amorphous HfO2 with 6.7 F per nm², F atom (bonded to C; one of 2 alike) of intact adsorbed CHF3, coverage 0.84 per nm² | HSE06 ΔSCF on r2SCAN+rVV10 geometries (remark: not checked against measurements; one small patch, and a learned potential made the glass; the surface is metastable, as it has a lower form) | F 1s binding energy minus that of F bonded to C in gaseous CHF3 -0.04 eV
(0001) surface of β-Si3N4 with 6.0 F/nm² and 6.0 NH/nm², F atom (bonded to Hf; one of 4 alike) of intact adsorbed HfF4, adsorbed at an areal density of 0.67/nm² | r2SCAN ΔSCF on r2SCAN+rVV10 geometries (remark: not checked against measurements) | F 1s binding energy minus that of F bonded to Hf in gaseous HfF4 -1.60 eV | F 1s CLS in the initial-state approximation, relative to F bonded to Hf in isolated HfF4 molecules -0.58 eV | electronic relaxation part of the fluorine 1s XPS shift, referenced to F attached to Hf in HfF4 vapour -1.02 eV
Si(100)-(2×1) with every dimer capped by one OH and one H, the OH groups aligned on one side of the row, F atom (in a molecule with no bond to the surface; bonded to C; one of 3 alike) of intact adsorbed CF3COOH, adsorbed at an areal density of 0.85/nm² | r2SCAN ΔSCF on r2SCAN+rVV10 geometries (remark: not checked against measurements; the surface is metastable, as it has a lower form; at best metastable, as a reacted form is lower) | F 1s binding energy minus that of F bonded to C in gaseous CF3COOH -1.43 eV | F 1s CLS in the initial-state approximation, relative to F bonded to C in isolated CF3COOH molecules -0.25 eV | electronic relaxation part of the fluorine 1s XPS shift, referenced to F attached to C in CF3COOH vapour -1.18 eV